Calculated properties

r²SCAN+rVV10 run on Au5Ag (space group P4/mmm) finished: calculated bandgap energy = 0.00 eV